Q: What does BEEF-vdW give for tetragonal niobium(V) oxide (P42/m, #84)?
A: The ⟨γ⟩_Wulff is 0.47 J/m², the relative area of the most exposed facet family in the Wulff construction is 77 %, the flatness of the crystal's equilibrium form is 1, the elongation of the equilibrium crystal shape is 2.09 and the formation energy E_f of 5 nm NPs is -2.520 eV per atom.

Q: What does r2SCAN+rVV10 give for rhombohedral CaGe3 (R-3m, #166)?
A: The ⟨γ⟩_Wulff is 0.88 J/m², the relative area of the most exposed facet family in the Wulff construction is 32 %, the flatness of the crystal's equilibrium form is 1.05, the elongation of the equilibrium crystal shape is 1, the sphericity Ψ of the equilibrium particle shape is 0.94 and the formation energy E_f of 5 nm NPs is -0.229 eV per atom.

Q: What does DFT-r2SCAN give for hexagonal CsCo24Ge26 (P6/mmm, #191)?
A: The ⟨γ⟩_Wulff is 0.64 J/m², the relative area of the most exposed facet family in the Wulff construction is 71 %, the flatness of the crystal's equilibrium form is 4.54, the elongation of the equilibrium crystal shape is 1, the sphericity Ψ of the equilibrium particle shape is 0.63 and the formation energy E_f of 5 nm NPs is 0.057 eV per atom.

Task: estimate the DFT-r2SCAN result for hexagonal Zr10Pb3B16 (P-6m2, #187).
Answer: ⟨γ⟩_Wulff 0.66 J/m², relative area of the most exposed facet family in the Wulff construction 82 % and elongation of the equilibrium crystal shape 1

Task: estimate the r2SCAN+rVV10 result for tetragonal MgIn5 (I4/mcm, #140) (remark: with most of the surface rearranged).
Answer: ⟨γ⟩_Wulff 0.58 J/m², relative area of the most exposed facet family in the Wulff construction 27 %, flatness of the crystal's equilibrium form 1, elongation of the equilibrium crystal shape 1.03, sphericity Ψ of the equilibrium particle shape 0.97 and formation energy E_f of 5 nm NPs 0.095 eV per atom

Q: What does DFT-r2SCAN give for Zr3Se (P4/nmm)?
A: The ⟨γ⟩_Wulff is 0.45 J/m², the relative area of the most exposed facet family in the Wulff construction is 79 %, the flatness of the crystal's equilibrium form is 6.83, the elongation of the equilibrium crystal shape is 1, the sphericity Ψ of the equilibrium particle shape is 0.53 and the formation energy E_f of 5 nm NPs is -0.563 eV per atom.

Experiment gives Sn (I41/amd) a mean surface energy of 0.68 J/m² (at the melting point).
Task: estimate the r2SCAN+rVV10 result for tetragonal tin (P43212, #96).
Answer: ⟨γ⟩_Wulff 0.65 J/m², flatness of the crystal's equilibrium form 1.16, elongation of the equilibrium crystal shape 1, sphericity Ψ of the equilibrium particle shape 0.93 and formation energy E_f of 5 nm NPs 0.219 eV per atom

Task: estimate the DFT-r2SCAN result for trigonal Ti6C5Sb (P-3m1, #164).
Answer: ⟨γ⟩_Wulff 1.08 J/m², relative area of the most exposed facet family in the Wulff construction 50 %, flatness of the crystal's equilibrium form 2.66, elongation of the equilibrium crystal shape 1, sphericity Ψ of the equilibrium particle shape 0.75 and formation energy E_f of 5 nm NPs -0.764 eV per atom

Q: What does r2SCAN+rVV10 give for rhombohedral Ba2CaLa5Ga12 (R-3m, #166)?
A: The ⟨γ⟩_Wulff is 0.77 J/m², the relative area of the most exposed facet family in the Wulff construction is 54 %, the flatness of the crystal's equilibrium form is 2.37, the elongation of the equilibrium crystal shape is 1 and the formation energy E_f of 5 nm NPs is -0.498 eV per atom.

Task: estimate the r2SCAN+rVV10 result for monoclinic Cs3ScTe3 (C2/m, #12).
Answer: ⟨γ⟩_Wulff 0.23 J/m², relative area of the most exposed facet family in the Wulff construction 44 %, flatness of the crystal's equilibrium form 1.34, elongation of the equilibrium crystal shape 1.31, sphericity Ψ of the equilibrium particle shape 0.88 and formation energy E_f of 5 nm NPs -1.301 eV per atom

Task: estimate the DFT-r2SCAN result for tetragonal Zr4Nb4Si8Sb4Se3S (P4mm, #99).
Answer: ⟨γ⟩_Wulff 0.60 J/m², relative area of the most exposed facet family in the Wulff construction 72 %, flatness of the crystal's equilibrium form 5.24, elongation of the equilibrium crystal shape 1, sphericity Ψ of the equilibrium particle shape 0.61 and formation energy E_f of 5 nm NPs -0.702 eV per atom

Task: estimate the DFT-r2SCAN result for hexagonal Hf2TaC2Te (P63/mmc, #194).
Answer: ⟨γ⟩_Wulff 0.83 J/m², relative area of the most exposed facet family in the Wulff construction 61 %, flatness of the crystal's equilibrium form 3.41, elongation of the equilibrium crystal shape 1, sphericity Ψ of the equilibrium particle shape 0.72 and formation energy E_f of 5 nm NPs -0.663 eV per atom